With r2SCAN+rVV10, we obtain for Y-substituted AlN in the layered hexagonal phase, kept flat, with Y at 25% cation-site occupancy (cell and ions relaxed to zero stress, single Al$_{36}$Y$_{12}$N$_{48}$ SQS cell) a mean net Bader charge of Al of 2.50 e, a mean net Bader charge of Y of 1.96 e and a mean net Bader charge of N of -2.36 e.
With r2SCAN+rVV10, we obtain for Y-substituted Al$_{0.75}$Sc$_{0.25}$N in the layered hexagonal phase, kept flat, with Y at 8.33% cation-site occupancy (on a wurtzite-phase (0001) template at -1% epitaxial strain, single quasirandom Al$_{32}$Sc$_{12}$Y$_{4}$N$_{48}$ supercell) a mean net Bader charge of Al of 2.51 e, a mean net Bader charge of Y of 1.92 e, a mean net Bader charge of Sc of 1.85 e and a mean net Bader charge of N of -2.30 e.
Calculations on w-AlN:B with B at 8.33% of cation sites (cell and ions relaxed to zero stress, single Al$_{44}$B$_{4}$N$_{48}$ SQS cell) with r2SCAN+rVV10 yield a mean net Bader charge of Al of 2.50 e, a mean net Bader charge of B of 2.19 e and a mean net Bader charge of N of -2.47 e.
Calculations on Mg-Mo co-doped wurtzite AlN with 6.25% Mg and 2.08% Mo on the cation sites (cell and ions relaxed to zero stress, single Al$_{44}$Mg$_{3}$MoN$_{48}$ SQS cell) with r2SCAN+rVV10 yield a mean net Bader charge of Al of 2.50 e, a mean net Bader charge of Mg of 1.69 e, a mean net Bader charge of Mo of 2.28 e and a mean net Bader charge of N of -2.44 e.
Calculations on tetragonal (P42/nmc) HfO2 with Al on 6.25% of the cation sites and compensating vacancies on 1.56% of the O sites (clamped to the polar phase's (111) plane at -2% biaxial strain, in its own lowest orientation, one quasi-random Hf30Al2O63 cell) with r2SCAN+rVV10 (remark: the tetragonal cell is distorted, and is tetragonal only on average) yield a mean net Bader charge of Al of 2.58 e, a mean net Bader charge of Hf of 2.73 e and a mean net Bader charge of O of -1.38 e.
With r2SCAN+rVV10, we obtain for zinc blende AlN with Zn on 12.5% of the cation sites and Mo on 4.17% of the cation sites (stress-free, one quasi-random Al40Zn6Mo2N48 cell) a mean net Bader charge of Al of 2.49 e, a mean net Bader charge of Zn of 1.07 e, a mean net Bader charge of Mo of 2.25 e and a mean net Bader charge of N of -2.30 e.
Calculations on Al-doped m-Hf$_{0.5}$Zr$_{0.5}$O$_{2}$ (P21/c), 6.25 cat% Al, with 1.56% compensating O vacancies (polar-phase (111) in-plane lattice, ε$_{∥}$ = -2%, this phase in its lowest-energy epitaxial orientation, single quasirandom Hf$_{15}$Zr$_{15}$Al$_{2}$O$_{63}$ supercell) with r2SCAN+rVV10 (remark: the monoclinic phase is strongly distorted) yield a mean net Bader charge of Al of 2.59 e, a mean net Bader charge of Hf of 2.72 e, a mean net Bader charge of Zr of 2.69 e and a mean net Bader charge of O of -1.37 e.
With r2SCAN+rVV10, we obtain for Al,Ti-codoped t-ZrO$_{2}$ (P42/nmc) with 12.5% Al and 6.25% Ti on the cation sublattice and 3.12% of O sites vacant for charge compensation (cell and ions relaxed to zero stress, single Zr$_{26}$Al$_{4}$Ti$_{2}$O$_{62}$ SQS cell) a mean net Bader charge of Al of 2.59 e, a mean net Bader charge of Zr of 2.69 e, a mean net Bader charge of Ti of 2.32 e and a mean net Bader charge of O of -1.37 e.
Calculations on w-AlN:Y with Y at 33.3% of cation sites ((0001)-oriented film at +2% biaxial strain, single Al$_{32}$Y$_{16}$N$_{48}$ special quasirandom structure) with r2SCAN+rVV10 yield a mean net Bader charge of Al of 2.48 e, a mean net Bader charge of Y of 1.97 e and a mean net Bader charge of N of -2.31 e.
With r2SCAN+rVV10, we obtain for B-La co-doped wurtzite AlN with 4.17% B and 4.17% La on the cation sites (cell and ions relaxed to zero stress, single Al$_{44}$B$_{2}$La$_{2}$N$_{48}$ SQS cell) a mean net Bader charge of Al of 2.50 e, a mean net Bader charge of B of 2.17 e, a mean net Bader charge of La of 1.80 e and a mean net Bader charge of N of -2.45 e.
Calculations on w-Al$_{0.67}$Sc$_{0.33}$N:Y with Y at 16.7% of cation sites ((0001)-oriented film at +1% biaxial strain, single Al$_{24}$Sc$_{16}$Y$_{8}$N$_{48}$ special quasirandom structure) with r2SCAN+rVV10 yield a mean net Bader charge of Al of 2.48 e, a mean net Bader charge of Sc of 1.88 e, a mean net Bader charge of Y of 1.97 e and a mean net Bader charge of N of -2.20 e.
With r2SCAN+rVV10, we obtain for wurtzite AlN with Sc on 27.1% of the cation sites ((0001) film at -1% biaxial strain, one quasi-random Al35Sc13N48 cell) a mean net Bader charge of Al of 2.50 e, a mean net Bader charge of Sc of 1.88 e and a mean net Bader charge of N of -2.33 e.